{"compound": "In3NPAs", "space_group": "P3m1, No. 156", "method": "PET-OMAD-S (machine-learned potential)", "volume per atom [Å³ per atom]": 22.8}